DFT results

Crystal, Space group, Method, Volume per atom [Å³ per atom]
AsBaPd, #198, r²SCAN+rVV10, 25.6
ordered LuMg0.5Cd1.5, #25, r²SCAN+rVV10, 23.0